DFT results

Q: What does r2SCAN meta-GGA give for the neutral B interstitial in tetragonal V8Zn [I4/mmm] (27 atoms per supercell)?
A: The largest displacement magnitude among host-lattice atoms is 0.439 Å.

Q: What does r2SCAN meta-GGA give for the neutral Zr self-interstitial in triclinic As4HfPd4Zr2 [P1] (33 atoms per supercell)?
A: The largest displacement magnitude among host-lattice atoms is 0.099 Å.

Q: What does r2SCAN meta-GGA give for the neutral Sr self-interstitial in tetragonal Bi5Sr8Zn [I-4] (28 atoms per supercell)?
A: The largest displacement magnitude among host-lattice atoms is 3.869 Å.

Task: estimate the r2SCAN meta-GGA result for the neutral H interstitial in hexagonal AtOTl3 [P63/mmc] (30 atoms per supercell).
Answer: largest displacement magnitude among host-lattice atoms 0.120 Å

Task: estimate the r2SCAN meta-GGA result for the neutral Si self-interstitial in monoclinic Ge3Si12Sn [Cm] (48 atoms per supercell).
Answer: largest displacement magnitude among host-lattice atoms 2.033 Å

Q: What does r2SCAN meta-GGA give for the neutral H interstitial in monoclinic FeHf6Ni [C2/m] (32 atoms per supercell)?
A: The largest displacement magnitude among host-lattice atoms is 0.026 Å.

Q: What does HSE06 hybrid DFT give for the neutral Br vacancy in trigonal BiBr6CsSr [P312] (27 atoms per supercell)?
A: The largest displacement magnitude among host-lattice atoms is 0.701 Å.

Task: estimate the r2SCAN meta-GGA result for the neutral Sr self-interstitial in tetragonal Ca2PdSrY [P4/mmm] (30 atoms per supercell).
Answer: largest displacement magnitude among host-lattice atoms 2.106 Å

Task: estimate the r2SCAN meta-GGA result for the neutral O interstitial in rhombohedral Al4CoCu2 [R-3m] (28 atoms per supercell).
Answer: largest displacement magnitude among host-lattice atoms 0.257 Å

Q: What does r2SCAN meta-GGA give for the neutral H interstitial in rhombohedral CdCrF6 [R-3] (32 atoms per supercell)?
A: The largest displacement magnitude among host-lattice atoms is 0.369 Å.

Q: What does r2SCAN meta-GGA give for a neutral H interstitial in MgZr2Mo [P4/mmm] (32-atom cell)?
A: The largest displacement magnitude among host-lattice atoms is 0.073 Å.

Q: What does r2SCAN meta-GGA give for the neutral Pt self-interstitial in tetragonal PtSe [P42/m] (32 atoms per supercell)?
A: The largest displacement magnitude among host-lattice atoms is 0.312 Å.

Task: estimate the r2SCAN meta-GGA result for the neutral O interstitial in rhombohedral C5Si4W [R3m] (40 atoms per supercell).
Answer: largest displacement magnitude among host-lattice atoms 0.679 Å

Task: estimate the r2SCAN meta-GGA result for the neutral H interstitial in trigonal ditantalum nitride [P-31m] (27 atoms per supercell).
Answer: largest displacement magnitude among host-lattice atoms 0.023 Å

Task: estimate the r2SCAN meta-GGA result for a neutral O interstitial in IrCoPbO6 [P312] (27-atom cell).
Answer: largest displacement magnitude among host-lattice atoms 0.802 Å

Q: What does r2SCAN meta-GGA give for the neutral Fr self-interstitial in trigonal AtFrMnO6 [P312] (27 atoms per supercell) (remark: not the ground state)?
A: The largest displacement magnitude among host-lattice atoms is 0.658 Å.